First-principles data

Formula & Symmetry & Theory & Volume [Å³/atom] \\
\hline
monoclinic ReNi2Ir2 & C2/m & r2SCAN & 12.8 \\